[PBEsol] PtCoZnGa (F-43m) (remark: not the ground state): DOS near EF (about ±0.2 eV) = 0.481 states/eV per atom, average vF = 4.473 10⁵ m/s, near-EF spin polarization = 35.74 %, C11 = 177.1 GPa, C12 = 198.6 GPa, C44 = 90.52 GPa
[N12] W₂MoS₅Te (P3m1) (remark: doubtful: the gap is so narrow that the bands may be inverted): mh* (harmonic average over directions) = 1.073 m_e
[PBEsol] LaNi₄Ag (F-43m) (remark: doubtful): crystal density = 9.281 g/cc, mean nearest-neighbour distance = 2.608 angstrom, a-axis length = 7.011 angstrom, mean distance between the lanthanum site and the 16 closest atoms = 2.941 angstrom
[MACE-MPA-0 (machine-learned potential)] Y₂Pt₃Zn (R-3m): Voigt–Reuss–Hill shear modulus = 46.60 GPa, isotropic Young's modulus in the Voigt–Reuss–Hill (VRH) scheme = 125.0 GPa, C11 = 222.4 GPa, C12 = 88.37 GPa, C13 = 89.08 GPa, C33 = 204.9 GPa
[HSE06] Al₂NP (Pmc2₁): calculated bandgap = 1.4 eV
[MACE-MPA-0 (machine-learned potential)] In₃Ga₂P₂Sb₃ (C2), +0.8% equibiaxial strain in (010) (remark: without LO-TO splitting): top zone-centre optical mode = 318 cm⁻¹
[HSEsol+SOC] SnSi3Ge2N8 (Pm): ΔE_mix vs. Pm SnSi₅N₈ and Pm SnGe₅N₈ = 15.34 meV/atom
[r2SCAN] GaAl₂P₃ (Pmn2₁): volume = 20 Å^3/atom
[PET-MAD-S 1.6 (machine-learned potential)] RhPdZnAl (P4mm), -1.5% strain applied along the [110] axis: wavenumber of the lowest-lying optical phonon at the Brillouin zone centre (negative if imaginary) = 114.4 cm⁻¹
[r²SCAN+D3(BJ)-ATM] HfSnS₂Se₂ (Cm), -4.5% [001] uniaxial strain, lateral dimensions fixed: DOS near EF (about ±0.2 eV) = 0.066 states/eV per atom, strain energy = 17.94 meV/atom, uniaxial stress σ (positive in tension) = -5.352 GPa
[r2SCAN] Ti₃Co (P6₃/mmc): crystal density = 5.662 g/cc, mean nearest-neighbour distance = 2.641 angstrom, a-axis length = 5.545 angstrom, lattice parameter c = 4.461 angstrom, mean distance between the cobalt site and the 12 closest atoms = 2.735 angstrom
[r2SCAN] CaMnF₆ (R-3) (remark: doubtful: it relaxed to a cell whose proportions differ from the given one's by over 8%; without LO-TO splitting): top zone-centre optical mode = 631 cm⁻¹